Simulation summary

Lu2Mn2B7C (Pmc21)
functional: r²SCAN
formation enthalpy: -0.60 eV per atom

P3N3F6 (Pnma)
functional: r2SCAN+rVV10
formation enthalpy: -1.95 eV per atom

AcIrO3 (Pnma)
functional: r2SCAN+rVV10
formation enthalpy: -2.26 eV per atom

CuOsO4 (Cmmm)
functional: r²SCAN
formation enthalpy: -0.98 eV per atom

Sn7Ge15IrO44(AsO4) (P1), nonmagnetic calculation
functional: r2SCANh
formation enthalpy: -1.69 eV per atom

V3W13SnBi (I4mm)
functional: r²SCAN
formation enthalpy: 0.01 eV per atom

Ag2Au3Sc5O10 (C2/m)
functional: r²SCAN
formation enthalpy: -2.47 eV per atom

Re2SiP2 (Pbcn)
functional: r²SCAN
formation enthalpy: -0.31 eV per atom

Tl2WO4 (Pnma)
functional: r²SCAN
formation enthalpy: -1.75 eV per atom
experiment: Tl2WO4 (phase not stated): formation enthalpy -1159 kJ/mol (298 K)

Ni2Sn (P4/nmm)
functional: r²SCAN
formation enthalpy: -0.09 eV per atom

SmPtAl (Pnma)
functional: r²SCAN
formation enthalpy: -1.20 eV per atom

Sc3HfZrCN4 (R3m)
functional: r²SCAN
formation enthalpy: -1.94 eV per atom

TmV17B36 (P6/mmm)
functional: r²SCAN
formation enthalpy: -0.76 eV per atom

Cs2F (P-4m2)
functional: r2SCAN+rVV10
formation enthalpy: -1.84 eV per atom

AgBO2 (P21/c)
functional: r²SCAN
formation enthalpy: -1.62 eV per atom

TlGeSbO6 (P312)
functional: r²SCAN
formation enthalpy: -1.44 eV per atom

ScPd2Al (I4/mmm)
functional: r²SCAN
formation enthalpy: -0.94 eV per atom

LaBi12Sc11O36 (P1)
functional: r²SCAN
formation enthalpy: -2.53 eV per atom

Mg4Te2SeS (I-42m)
functional: r2SCAN+rVV10
formation enthalpy: -1.25 eV per atom

Ni9Al6Si10 (R-3m)
functional: r²SCAN
formation enthalpy: -0.51 eV per atom

NaZrSb (P4/nmm)
functional: r²SCAN
formation enthalpy: -0.55 eV per atom

Mg3IrO6 (R-3)
functional: r²SCAN
formation enthalpy: -2.07 eV per atom

Sm4Ni6Si6I (P-4m2)
functional: r²SCAN
formation enthalpy: -0.89 eV per atom

LiTeOF5 (P1)
functional: r²SCAN
formation enthalpy: -2.20 eV per atom

Ba2MgIr2 (Immm)
functional: r2SCAN+rVV10
formation enthalpy: -0.18 eV per atom

Nd2Sc13Hf15N30 (C2/m)
functional: r²SCAN
formation enthalpy: -2.04 eV per atom

Cu3GaP2 (I-42d)
functional: HSEsol
formation enthalpy: -0.13 eV per atom

BiVO4 (P213)
functional: r²SCAN
formation enthalpy: -2.11 eV per atom

PrMnB4 (I4/mmm)
functional: r²SCAN
formation enthalpy: -0.50 eV per atom

Na5TaWSe8 (P-4)
functional: r2SCAN+rVV10
formation enthalpy: -0.96 eV per atom

Mg2CuIn8 (P4/mmm)
functional: r²SCAN
formation enthalpy: -0.04 eV per atom

CsTaF6 (R-3)
functional: r2SCAN+rVV10
formation enthalpy: -3.57 eV per atom